DFT results

1. LiY2RuO6 (P21/c): r²SCAN (remark: not the ground state; doubtful) directionally averaged hole effective mass (harmonic mean) 2.279 mₑ